DFT results

Crystal & Space group & System & Method & Density of states within about 0.4 eV of the Fermi level [states/eV per atom] \\
\hline
C1 Hf2 N2 Zr1 & Imm2, No. 44 & neutral Hf vacancy (V$_{Hf}$) (site 2 of 2), biaxially strained by -1% in the (001) plane (ordered-cell indices), supercell of 30 atoms & DFT-LDA & 0.208 \\